First-principles data

## Fe2O16Rb2Si5Sn [P1], neutral O vacancy
r²SCAN+U results
change in total cell magnetization due to one vacancy: 0.00 μ_B

## BeN2Ti(21-30) surface [P63mc]
r²SCAN results
surface energy per unit area: 1.50 J/m²

## Hf3Sr2Te2 [I4/mmm]
r²SCAN results
shear modulus G: 25 GPa
Young modulus: 63 GPa

## Ac2GaAlO6 [Fm-3m]
r²SCAN results
formation energy: -3.28 eV atom⁻¹

## Ag4As6HgO24PbZn4 [C2]
r²SCAN results
volumetric mass density: 6.36 g/cm3
formation energy with respect to competing phases: 7 meV atom⁻¹
cohesive energy of the solid: 3.85 eV atom⁻¹

## Al7CsSi11Th6 [P-6m2]
r²SCAN results
net magnetic moment μ: 0.00 Bohr magnetons per atom

## La2SnO2Cl [P4/nmm]
r²SCAN+rVV10 results
B_0: 75 GPa

## AsCu3(10-11) surface [P63cm]
r²SCAN+rVV10 results
remark: perhaps lowered by a distortion
surface energy per unit area: 0.96 J/m²

## Cs2CuSc3Se6 [P321]
r²SCAN+rVV10 results
mean surface energy of the equilibrium morphology: 0.37 J/m²
fraction of the Wulff shape covered by the predominant {hkl} family: 47 %
degree of flatness of the equilibrium particle shape: 1.99
elongation of the Wulff polyhedron: 1
particle sphericity from the Wulff construction: 0.85
formation energy at a particle size of 5 nm: -1.552 eV atom⁻¹

## half-Heusler HfRhSb [F-43m]
r²SCAN results
formation energy: -1.06 eV atom⁻¹

## Cu4Mn7NiO16 [C2221]
r²SCAN+U results
remark: the magnetic order is undecided
max. atomic moment: 3.47 μ_B
volume magnetization μ_0M: 0.85 T
abs((N_↑ − N_↓)/(N_↑ + N_↓)) at E_F: 100 %
lowest energy among non-FM spin configurations, referenced to FM: -9 meV per magnetic atom

## CdTe2 [Pa-3]
r²SCAN+rVV10 results
volumetric mass density: 6.60 g/cm3
formation energy with respect to competing phases: 42 meV atom⁻¹
cohesive energy of the solid: 2.40 eV atom⁻¹